r2SCAN, quasi-harmonic to first order gives MgBe2N2 in P-3m1 a mean linear thermal expansion at 300 K by r2SCAN of 8.0 10⁻⁶/K, a mean linear thermal expansion from 300 to 1000 K by r2SCAN of 11.2 10⁻⁶/K, a mean Grüneisen parameter at 300 K by r2SCAN of 1.46, a thermal pressure coefficient at 300 K by r2SCAN of 4.56 MPa/K, a thermal expansion along a at 300 K by r2SCAN of 7.9 10⁻⁶/K and a thermal expansion along b at 300 K by r2SCAN of 7.9 10⁻⁶/K.